Calculated properties

GLLB-SC predicts that GaAl7P2As6 (Pm) (-1% biaxial strain in the (100) plane) has a hole mass (harmonic mean over directions) of 0.311 m_e.
GW (G₀W₀@HSE06) predicts that FeO4 (I-42m) has a calculated smallest direct gap of 4.582 eV.
r²SCAN predicts that CrTe2F (R-3m) has a calculated band gap of 0.0 eV.
PBEsol predicts that Na2AuCuSe2 (C2/m) has a density of 5.146 g/cm³, a mean distance to the nearest neighbour of 2.519 Å, a lattice constant a of 13.86 Å, a lattice constant b of 4.270 Å, a lattice constant c of 5.064 Å and a β of the conventional cell of 90.08 °.
DD-r²SCANH predicts that AlNbF8 (Amm2) has a calculated band gap of 9.9 eV.
r²SCAN+rVV10 predicts that SiGe8C7 (P3m1) has a volume of 14 Å³/atom.
HSE06 predicts that V8CrW3 (C2/m) has a calculated band gap of 0.0 eV.
rev-vdW-DF2 gives manganese phosphorus trisulfide (MnPS3) (C2/m) a net moment of 0.0 μB/atom.